Computed values

- monoclinic CuAgCdSnSe4 (C2, monoclinic): WC (remark: doubtful: it includes the strain energy of another functional's geometry) ΔE_mix vs. I-42m Cu2CdSnSe4 and I-42m Ag2CdSnSe4 -2.040 meV/atom